Calculated properties

compound  symmetry  system  method  remark  result  experiment
orthorhombic tantalum niobium vanadium nitride (Ta2Nb2VN5)  Imm2  -  DFT (PBEsol)  -  volume 10.2 Å³ per atom  -
NaCuNb2O6  R3  -  DFT (PBEsol)  -  formation energy -2.24 eV per atom  -
monoclinic Mo3WS6Se2  Cm  -  r2SCAN+D3(BJ)  doubtful  electron effective mass 0.60 electron masses  -
orthorhombic InAl11 intermetallic  Amm2  -  PET-OMat-S (machine-learned potential)  without LO-TO splitting  highest zone-center phonon 296 cm⁻¹  -
monoclinic tin lead silicide (SnPbSi)  Cm  -  r2SCAN meta-GGA  doubtful: it includes the strain energy of another functional's geometry  formation energy 0.29 eV per atom  -
monoclinic strontium lanthanum vanadium oxide (Sr4LaV5O15)  C2/m  -  PBE+U  -  lattice constant a 16.51 Å; lattice constant b 5.591 Å; lattice constant c 6.791 Å; β of the conventional cell 105.2 °  -
trigonal V3Ta3C2N  P3  -  DFT (PBEsol)  -  volume 12.0 Å³ per atom  -
tetragonal RuNb  -  -0.5% strain applied along the [110] axis  r2SCAN meta-GGA  -  density of states within about 0.2 eV of the Fermi level 1.064 states/eV per atom; mean Fermi velocity 4.991 10⁵ m/s  -
Sr2ZrTiO6  I4/m  -0.75% biaxial strain in the (100) plane  rigid-ion Morse (force field)  -  volume 13.0 Å³ per atom  -
TiMo  Cmmm  -0.5% uniaxial strain along [010]  DFT-LDA  without LO-TO splitting  highest zone-center phonon 244 cm⁻¹  -
Au5CuSn2  Pmm2  -  r2SCAN+rVV10  doubtful: it includes the strain energy of another functional's geometry  formation energy 0.00 eV per atom  -
monoclinic SiO2  C2/c  -1.5% (001) biaxial strain  DFT (PBE)  -  lattice constant a 8.818 Å; lattice constant b 4.925 Å; lattice constant c 8.989 Å; density 2.211 g/cm³; mean distance to the nearest neighbour 1.630 Å; shortest distance from O to its first shell of neighbours 1.624 Å  unstrained SiO2 (hexagonal): density 2650 kg/m³ (298 K)